Calculated properties

[DFT (PBEsol)] orthorhombic Pca2_1 Hf₀.₅Zr₀.₅O₂ with Gd and Ga on 3.12% and 3.12% of the cation sites and compensating V_O on 1.56% of the O sites, stress-free, one quasi-random Hf15Zr15GdGaO63 cell, uniform polarization reversal through the tetragonal structure (remark: the same calculation in r2SCAN+rVV10 missed its lab check; real films switch at far lower fields): intrinsic coercive field from the path's steepest slope (forward) = 9.0 MV/cm, intrinsic coercive field from the path's steepest slope (backward) = 7.2 MV/cm
[LC-ωPBE-D3(BJ)/SMD//B3LYP-D4] aqueous cleavage of the Si-H bond of Si(NH2)3-H (a cluster model of hydrogen-rich nitride or polysilazane) by water, 3 further explicit waters, in pure water, associative path (remark: this method missed its lab check; the change with temperature is unreliable; probably overstates the barrier, as another protonated group would leave first): log10 of the Eyring rate per bond in s⁻¹ (80 °C, in pure water) = -1.2, log10 of the Eyring rate per bond in s⁻¹ (160 °C, in pure water) = 1.0
[HSE06 on r2SCAN geometries] heavily phosphorus-doped 4H-SiC (P6_3mc) with 1.56% carbon-site substitution (7.6×10²⁰ cm⁻³), periodic array of neutral dopants, site beside 4 Si (hexagonal), at the undoped r2SCAN lattice, site symmetry 3m, no spin-orbit coupling (remark: this method missed its lab check; another form is close in energy, and other methods may prefer it): Fermi level above the valence band edge = 3.340 eV, optical effective mass of the electrons = 0.410 m_e, unscreened plasma energy = 1.59 eV
[r2SCAN ΔSCF on r2SCAN+rVV10 geometries] clean Si-Co-Si trilayer-terminated CoSi₂(111), surface Si atom (bonded to 3 Co and 2 Si, and to Cl of the adsorbate; level with the adsorbate-free surface's top heavy atom) beside reacted Cl2 (split into 2 × Cl (on Co and Si)), coverage 0.91 per nm² (remark: its lab check passed, but had no case like this; other products may be lower): core-level Si 2p3/2 binding energy (from the Fermi level, calibrated to one measured line) = 99.45 eV, core-level Si 2p3/2 binding-energy shift (relative to the substrate's own line) = 0.06 eV, initial-state part of the Si 2p3/2 shift (relative to the substrate's own line) = 0.19 eV, final-state (screening) part of the Si 2p3/2 shift (relative to the substrate's own line) = -0.13 eV
[r2SCAN+rVV10] Al-doped rutile TiO₂ with 2 Al replacing Ti and 1 O vacancy per 8 formula units, lowest arrangement found, (110) film strained 50% of the way to the lattice of MoO2, space group Cm, the ideal rutile cell's axes a ≤ b (remark: not checked against measurements): lattice constant a = 4.626 Å, lattice constant b = 4.626 Å, lattice constant c = 2.868 Å, volume per formula unit = 30.69 Å³, largest deviation of a cell angle from 90° = 0.5 degrees
[transition-state theory on PBE0-D3(BJ)] the gas-phase reaction SiF3(OiPr) → SiHF3 + Me2CO (remark: not checked against measurements): log10 of the high-pressure rate constant in s⁻¹ (200 °C) = -17.9, log10 of the high-pressure rate constant in s⁻¹ (300 °C) = -12.5, log10 of the high-pressure rate constant in s⁻¹ (400 °C) = -8.7
[DFT (r2SCAN)] InGaZnO₄ in the amorphous phase, In atom (bonded to 5 O; 3.31 Å from the defect) at interstitial H (charge +1; as a hydroxyl; nearest metals Ga at 2.5 Å, In at 2.7 Å, In at 2.8 Å, Ga at 3.1 Å and In at 3.1 Å) (remark: such values missed their lab check, which had only other elements; a learned potential made the glass): quadrupole coupling C_Q of ¹¹⁵In = 114 MHz, field-gradient asymmetry η = 0.17
[r2SCAN-D4//ωB97X-D3(BJ)] the gas-phase dissociative electron attachment e⁻ + MoO2Cl2 → MoOCl2⁻ + O (remark: not checked against measurements): thermochemical threshold energy at 0 K = 4.49 eV
[DFT (r2SCAN)] Mg at the Cu(111)/TaN(0001) coincidence interface with Ta-terminated WC-type TaN, most stable site, one solute atom per 0.66 nm², matched at 4:3 surface cells, rotated by 30°, TaN strained by -0.6% and -0.6% (remark: an idealized interface, with no sites tried inside the TaN): shortest Mg-Cu distance from the solute = 2.54 Å, Bader charge of the Mg solute = 1.59 e, Voronoi volume of the Mg solute = 12.2 Å³
[hybrid DFT (HSE06)] 2H-WSe2 (P63/mmc), Te on Se's site, with the pure elements as reservoirs (remark: not checked against measurements): formation energy with Fermi level in mid gap = 0.89 eV, most stable charge with Fermi level in mid gap = 0.00 e, formation energy with Fermi level at valence band top (charge 0) = 0.89 eV
[DFT (r2SCAN)] a-InGaZnO (In:Ga:Zn = 1:1:2), In atom (bonded to 5 O and 1 H; to 5 O without the defect; 1.97 Å from the defect) at interstitial H (charge -1; as H on metal; nearest metals Zn at 1.5 Å, In at 2.0 Å, In at 3.3 Å, Zn at 3.6 Å and In at 3.7 Å) (remark: not checked against measurements; a learned potential made the glass; usually not the lowest form at this charge; includes a lasting rearrangement of the glass; without the cell's charged background, about 0.2 eV higher per unit of positive charge; with the core hole its sign may differ): initial-state In 1s binding-energy shift (relative to its element's mean in the defect-free film) = -0.11 eV, initial-state In 1s binding-energy shift (relative to the same atom without the defect) = -0.22 eV
[hybrid DFT (HSE06)] CaRh6As4 (P-6m2), r2SCAN structure: ballistic conductance per area (across the (0001) plane) = 0.416 ×10¹⁵ S/m², ballistic conductance per area (across the (10-10) plane) = 0.378 ×10¹⁵ S/m², ballistic conductance per area (across the (11-20) plane) = 0.386 ×10¹⁵ S/m², ballistic conductance per area (across the (10-11) plane) = 0.395 ×10¹⁵ S/m²
[r2SCAN on r2SCAN+rVV10 geometries] Ru(0001)-(2×2) with 0.25 ML of O in hcp sites, O atom (bonded to H and S; donating an H bond to O) of intact adsorbed MeSO3H, coverage 0.99 per nm² (remark: at best metastable, as a reacted form is lower): Bader charge of O (ground state) = -1.32 e, Bader charge of O (with the core hole, counting its charge) = -0.78 e, adsorbate's gain of Bader electrons with the core hole (which overstates the charge transfer) = 0.30
[CCSD(T)//ωB97X-D3(BJ)] the gas-phase dissociative electron attachment e⁻ + LaCl2(SH) → LaCl2 + SH⁻ (remark: not checked against measurements): thermochemical threshold energy at 0 K = 1.72 eV
[rev-vdW-DF2//r2SCAN+rVV10] amorphous MoO3 with 4.1 OH per nm² (a model of molybdenum's native oxide), reaction [C2H3O2]* + Hf(NMe2)4 → NMe2* + [C2H3O2]Hf(NMe2)3* (Hf(NMe2)4 = tetrakis(dimethylamido)hafnium) at a full inhibitor layer of acetic acid (bound by AcOH + OH* → C2H3O2* + H2O; 4.1 per nm²), less one molecule per cell,, 1.46 nm² cell (remark: not checked against measurements; a structure isn't fully relaxed; from a constrained structure, not a true saddle; one patch of a glass that a learned potential made; the reference layer relaxed to a lower form): transition-state energy (relative to the separated reactants) = -1.12 eV
[DFT (r2SCAN)] amorphous In-Ga mixed oxide with a molar In-to-Ga ratio of 2:1, O atom (bonded to 3 In and 1 Ga; 3.15 Å from the defect) at interstitial H (charge +1; as a hydroxyl; nearest metals Ga at 2.4 Å, In at 2.4 Å, Ga at 2.6 Å, Ga at 2.6 Å and In at 2.8 Å) (remark: not checked against measurements; a learned potential made the glass; includes a lasting rearrangement of the glass; without the cell's charged background, about 0.2 eV higher per unit of positive charge; with the core hole its sign may differ): initial-state O 1s binding-energy shift (relative to its element's mean in the defect-free film) = 0.26 eV, initial-state O 1s binding-energy shift (relative to the same atom without the defect) = -0.13 eV
[binary-encounter-Bethe (BEB) theory on Hartree-Fock orbitals with an ωB97M-V threshold] gaseous SrCl, name: strontium monochloride (remark: not checked against measurements): total electron-impact ionization cross section at 50 eV = 8.99 Å², total electron-impact ionization cross section at 70 eV = 8.43 Å², total electron-impact ionization cross section at 100 eV = 7.45 Å², total electron-impact ionization cross section at 200 eV = 5.21 Å², total electron-impact ionization cross section at 500 eV = 2.79 Å², total electron-impact ionization cross section at 1000 eV = 1.63 Å²
[hybrid DFT (HSE06)] ZrO₂ with the monoclinic P21/c structure, Bi acceptors on 6.25% of the cation sublattice, O-site vacancies (1.56%) providing charge compensation, stress-free, one quasi-random Zr30Bi2O63 cell (remark: not checked against measurements): calculated band gap (counting any defect levels) = 3.64 eV
[HSE06 ΔSCF on r2SCAN geometries] amorphous Ga-Zn mixed oxide with a molar Ga-to-Zn ratio of 1:1, Zn atom (neighbours O at 1.89, 1.95, 1.95 and 2.11 Å; nearest metal Zn at 2.81 Å; 2.24 Å from the defect) at an O vacancy (charge +2; the missing O was bonded to 1 Ga and 3 Zn; nearest metals Ga at 2.1 Å, Zn at 2.2 Å, Zn at 2.2 Å, Zn at 2.2 Å and Ga at 3.0 Å) (remark: not checked against measurements; a learned potential made the glass; includes a lasting rearrangement of the glass; without the cell's charged background, about 0.2 eV higher per unit of positive charge): core-level Zn 2p binding-energy shift (relative to its element's mean in the defect-free film) = 0.11 eV
[r2SCAN on r2SCAN+rVV10 geometries] M-phase (P21/c) ZrO₂ (011) film with 3 layers of metal ions and vacuum on both sides, bare (remark: not checked against measurements): surface energy (mean of both faces) = 1.67 J/m2, energy relative to the bulk monoclinic (P21/c) phase = 1319.7 meV per cation, magnitude of the difference between its faces' vacuum levels = 0.65 eV
[r2SCAN with HSE06 band edges] calcium fluoride (Fm3̄m), phosphorus dopant on a calcium site (P_Ca) (remark: the host's gap may be too narrow): transition level above valence band (+1/0) = 5.57 eV, transition level below conduction band (+1/0) = 3.88 eV, transition level above valence band (0/-1) = 6.29 eV, transition level below conduction band (0/-1) = 3.16 eV, transition level above valence band (-1/-2) = 6.74 eV, transition level below conduction band (-1/-2) = 2.71 eV
[DFT (r2SCAN)] amorphous In-Zn mixed oxide with a molar In-to-Zn ratio of 5:1, In atom (bonded to 4 O at 2.01 to 2.13 Å), defect-free, quenched sample 1 (remark: such values missed their lab check, which had only other elements; a learned potential made the glass): quadrupole coupling C_Q of ¹¹⁵In = 310 MHz, field-gradient asymmetry η = 0.71
[HSE06 on r2SCAN geometries] In₂O₃ in the amorphous phase, O atom (bonded to 4 In; 3.74 Å from the defect) at interstitial H (charge +1; as a hydroxyl; nearest metals In at 2.9 Å, In at 2.9 Å, In at 2.9 Å, In at 3.1 Å and In at 3.1 Å) (remark: such values missed their lab check; a learned potential made the glass): quadrupole coupling C_Q of ¹⁷O = 2.74 MHz
[LAK] La₃Pt₃Bi₄ (I4̄3d), r2SCAN structure (remark: without dispersion, so weakly bound layers or chains may lie too far apart): mean Fermi velocity = 2.10 ×10⁵ m/s
[ωB97M-V//ωB97X-D3(BJ)] gaseous GeClI3, name: chlorotriiodogermane: I 5p share of the orbital emptied by vertical ionization = 100 %, root-mean-square radius of the orbital emptied by vertical ionization = 2.4 Å
[harmonic transition-state theory on optB88-vdW//rev-vdW-DF2] the reaction Ta(CH3)Cl4* + H* → TaCl4* + CH4* on Al-terminated Al3Ta(110) (remark: the same calculation in rev-vdW-DF2 missed its lab check on barriers; the program warned about an electronic state): log10 of the backward rate constant in s⁻¹ (300 °C, per site at unit coverages) = -5.4
[optB88-vdW//rev-vdW-DF2] the reaction CCHCHCCHC* → CCHCHC* + CHC* on Si-terminated C49-TiSi2(021) (axes a < c < b) (remark: not checked against measurements): reaction energy (each species adsorbed separately) = 0.41 eV
[DD-PBE0 on HSE06 geometries] baddeleyite-type hafnium oxide, iron dopant on a hafnium site (Fe_Hf), charge -1, spin 5/2, about C1 symmetry: net spin on all the Fe atoms = 4.29 electrons, net spin on all the Hf atoms = 0.03 electrons, net spin on all the O atoms = 0.68 electrons
[PBEsol on r2SCAN geometries] pristine tungsten (100) surface, one impact of a neutral 15 eV He atom, incident along the normal, on a line that passes 1.86 Å from W at the top and 1.99 Å from W at the top, slab at 0 K, at the moment of the greatest force on the projectile (remark: not checked against measurements; one trajectory, not a mean): potential energy (relative to the slab at rest and the projectile far away) = 13.54 eV
[DFT (PBEsol)] boron at the coincidence-lattice interface between Mo(110) and bcc Ta(110), one solute atom per 0.63 nm², matched at 9:8 surface cells, rotated by 19.5°, Ta strained by 1.1% and 1.1% (remark: the same calculation in r2SCAN missed its lab check; an idealized interface, with no sites tried inside the Ta; an atom of the conductor has entered the other material): Rice-Wang change in the work of separation per solute atom (negative if embrittling) (solute on the Ta fracture surface) = -1.15 eV
[RPBE on rescaled PBEsol geometries] nickel (Fm3̄m), S atom adsorption on the (111) surface, unreconstructed, with the A step (close-packed, with a square microfacet), on the vicinal (557) surface with terraces 12.0 Å wide, one S per 7.3 Å of step (remark: not checked against measurements): binding energy to the step (from its best terrace site to its best step site, positive if it gathers at steps) = 0.36 eV, change in the step energy per length (on moving the S from the terrace to the step) = -48 meV/Å, log10 of the ratio of its best step site's occupancy to its best terrace site's (dilute Boltzmann estimate at 25 °C) = 6.1, log10 of the ratio of its best step site's occupancy to its best terrace site's (dilute Boltzmann estimate at 200 °C) = 3.8, log10 of the ratio of its best step site's occupancy to its best terrace site's (dilute Boltzmann estimate at 400 °C) = 2.7
[hybrid DFT (HSE06)] an O vacancy with added NH near the interface of amorphous Al2O3 on amorphous In3GaZn2O8, 0.4 Å into the amorphous In3GaZn2O8 from interface 1 (remark: one site in one model; not checked against measurements): binding energy (positive if bound) relative to a free NH radical (charge +1 before and after) = 3.56 eV, binding energy (positive if bound) relative to a free NH radical (charge 0 before and after) = 4.74 eV